Calculated properties

formula	space group	theory	E_form [eV atom⁻¹]	experimental value
Ba4O12PaRu3	No. 8	r2SCAN	-2.51	-
Ag3Bi3Se8Ti	No. 166	r2SCAN+rVV10	-0.49	-
Co6HfZn6	No. 71	r2SCAN	-0.10	-
BiClSb	No. 12	r2SCAN+rVV10	-0.53	-
Co3ZnZr3	No. 63	r2SCAN	-0.23	-
K3Se6U2Y	No. 12	r2SCAN+rVV10	-1.77	-
HfZnIn	P63/mmc	r2SCAN	-0.22	-
RhRuZr2	No. 123	r2SCAN	-0.75	-
F10Rb4V3	No. 139	r2SCAN+U	-3.06	-
Co6NiRh	P-6m2	r2SCAN	0.01	-
AlLaMg2Pt4	No. 166	r2SCAN	-1.00	-
Ba6AsN2Br3	C2/m	r2SCAN+rVV10	-1.60	-
CsLaGeS4	P21/m	r2SCAN+rVV10	-1.56	-
GeMnTi	No. 189	r2SCAN	-0.58	-
Ni2Sn	No. 194	r2SCAN	-0.10	-
O6SbScV	No. 15	r2SCAN+U	-2.53	-
ordered Zr0.5Ti0.5B2	No. 71	r2SCAN	-1.04	-
Dy2Ge2Mg	No. 127	r2SCAN	-0.88	-
Cl8H2IrRb	No. 2	r2SCAN+rVV10	-0.92	-
BiKMgSe3	No. 11	r2SCAN+rVV10	-1.06	-
BiLa3Ru	No. 62	r2SCAN+rVV10	-0.73	-
Cu3O8Rb7	No. 1	r2SCAN	-1.16	-
Ag2BaMgZn	No. 44	r2SCAN	-0.18	-
NiSb2	No. 58	r2SCAN	-0.19	formation enthalpy = -74.1 kJ/mol, or -0.256 eV/atom (ε)
Li4Cr3(CO3)6	P-1	r2SCAN+U	-1.90	-
Ca3Co2O14Si4	No. 15	r2SCAN+U	-2.83	-
RbNbF6	R-3	r2SCAN	-3.42	-
C18H14N2O5	No. 36	r2SCAN+rVV10	-0.22	-
CrMg14Zn	No. 187	r2SCAN	0.03	-
NaPtRbS2	No. 36	r2SCAN	-1.03	-
(H3O)C2O2Cl2F·5H2O	No. 2	r2SCAN+rVV10	-1.03	-
Mg2InWO6	P1	r2SCAN+U	-2.44	-